Simulation summary

Within DFT-r2SCAN, MgHfAu4Zn2 in P4/mmm, No. 123 is found to have a volumetric mass density of 13.62 g/cm^3, an average distance from each atom to its closest neighbor of 2.807 Å, an a of 4.560 Å, a c of 6.575 Å and an average distance from the Au site to its 8 nearest neighbors of 2.811 Å.